Calculated properties

At the r²SCAN+U level, rhombohedral Mg₈Mn₃O₁₁ [R3̄m] (remark: without LO-TO splitting) shows a highest zone-center phonon of 689 cm⁻¹.
According to r²SCAN+rVV10, monoclinic Y₄Mg₃Rh₂ [P2/m] has a shear modulus of 25 GPa and a Young's modulus of 65 GPa.